## Ta substituting for Al at the (211) twin boundary in θ-CuAl2, one solute atom per 0.74 nm²
r2SCAN meta-GGA results
remark: not checked against measurements
E_seg,min (from a substitutional site in bulk CuAl₂, negative if bound): -0.65 eV